{"formula": "β-Si3N4(0001) with 6.0 surface NH2 and 6.0 surface NH species per square nanometre", "case": "reaction N-H* + N-SiH2Cl* → (N)2SiH2* + HCl (later ligand exchange; following N-H* + SiH2Cl2 → N-SiH2Cl* + HCl; the grafted Si is bonded to one NH of the surface), 1.50 nm² cell", "xc": "HSE06-D3(BJ)//r2SCAN+rVV10", "remark": "not checked against measurements", "E_rxn to the isolated products, best site sampled [eV]": 1.14}
{"formula": "splitting of MoO2(CH3)Br* into co-products MoO2Br* and CH3* on the (321) face of molybdenum", "xc": "r2SCAN+rVV10//rev-vdW-DF2", "remark": "this method puts whole depositions too far uphill", "reaction energy with each species adsorbed separately [eV]": -0.73}
{"formula": "bare (100) face of TiN", "case": "reaction HfCl4 → HfCl3* + Cl* at a full inhibitor layer of ethanol (bound by EtOH → C2H5O* + ½ H2; 6.7 per nm²), 1.78 nm² cell", "xc": "optB88-vdW//r2SCAN+rVV10", "remark": "not checked against measurements", "E(adsorbed products) − E(separated reactants) [eV]": -0.56}
{"formula": "H/Si(001)-(2×1), H-covered everywhere but the reaction site", "case": "reaction Cl* + H* → HCl(g) (recombinative desorption) at the two atoms of one dimer (Ge-Cl and Ge-H), 2.36 nm² cell", "xc": "ωB97M-V//r2SCAN+rVV10 with a CCSD(T) cluster correction", "remark": "not checked against measurements", "reaction energy with products at infinite separation [eV]": 2.19, "reaction energy to the adsorbed products, before desorption [eV]": 1.98, "E_des (product) [eV]": 0.21}
{"formula": "the reaction SiICH2CHCH2* → CH2CHCH2* + SiI* on Co/Si-terminated CoSi(100)", "xc": "r2SCAN+rVV10//rev-vdW-DF2", "remark": "not checked against measurements; the slab's lower magnetic state isn't used", "reaction energy with each species adsorbed separately [eV]": 0.25}
{"formula": "bond scission in CH3C(C)CHCC* to give CH3C(C)CHC* and a carbon adatom on Ru(0001) with a pre-existing oxygen adlayer of 11.8 atoms per nm²", "case": "1.02 nm² cell", "xc": "optB88-vdW//rev-vdW-DF2", "remark": "not checked against measurements", "reaction energy with each species adsorbed separately [eV]": 0.77}
{"formula": "CH3CHCH2* → CH3CHCH* + H* on the Si-terminated tetragonal WSi2(112) surface", "xc": "rev-vdW-DF2", "remark": "not checked against measurements", "reaction energy with each species adsorbed separately [eV]": 0.04}
{"formula": "pristine W(110)", "case": "reaction HfCp(NMe2)3 → C11H22HfN3* + H* (by C-H scission; HfCp(NMe2)3 = (cyclopentadienyl)tris(dimethylamido)hafnium) at a full inhibitor layer of 3-hexyne (bound by hexyne → C6H9* + ½ H2; 3.4 per nm²), 1.48 nm² cell", "xc": "optB88-vdW//r2SCAN+rVV10", "remark": "not checked against measurements; a product has no bond to the surface, and might desorb", "E(adsorbed products) − E(separated reactants) [eV]": 0.22}